With r2SCAN, we obtain for MgZnS2 in P-4m2 a high-frequency dielectric constant ε∞ (r2SCAN) of 4.53.
With r2SCAN, we obtain for RbInTe₂ in I4/mcm a high-frequency dielectric constant ε∞ (r2SCAN) of 6.42.
With r2SCAN, we obtain for ZnBeSe₂ in I4̄2d a high-frequency dielectric constant ε∞ (r2SCAN) of 6.01.
Calculations on Al2Ge2O7 in P21/c with r2SCAN yield a high-frequency dielectric constant ε∞ (r2SCAN) of 3.03.
Calculations on La₂SbN in P2₁/m with r2SCAN yield a high-frequency dielectric constant ε∞ (r2SCAN) of 13.44.
Calculations on B20 RuGe in P2₁3 with r2SCAN yield a high-frequency dielectric constant ε∞ (r2SCAN) of 42.18.
Calculations on strontium orthostannate in P4₂/ncm with r2SCAN yield a high-frequency dielectric constant ε∞ (r2SCAN) of 3.63.
With r2SCAN, we obtain for YIn(AsO₄)₂ in I4̄m2 a high-frequency dielectric constant ε∞ (r2SCAN) of 3.55.
Calculations on palmierite-type Ba₃Nb₂O₈ with r2SCAN yield a high-frequency dielectric constant ε∞ (r2SCAN) of 3.56.
Calculations on Mg₃ZnTe₄ in I4̄2m with r2SCAN yield a high-frequency dielectric constant ε∞ (r2SCAN) of 5.55.
Calculations on RbCu₂TaTe₄ in Ama2 with r2SCAN yield a high-frequency dielectric constant ε∞ (r2SCAN) of 6.90.
Calculations on AgZn₂BO₄ in Pmn2₁ with r2SCAN yield a high-frequency dielectric constant ε∞ (r2SCAN) of 4.25.